{"compound": "LiGa4VO8", "space_group": "C2/m, No. 12", "method": "r2SCAN+U", "mean Bader basin volume (Li) [Å³]": 2.7, "mean Bader basin volume (Ga) [Å³]": 7.8, "mean Bader basin volume (V) [Å³]": 7.7, "mean Bader basin volume (O) [Å³]": 12.2}
{"compound": "Y5ZnGa2", "space_group": "I4/mcm", "method": "r²SCAN", "mean Bader basin volume (Y) [Å³]": 20.4, "mean Bader basin volume (Zn) [Å³]": 42.0, "mean Bader basin volume (Ga) [Å³]": 32.4}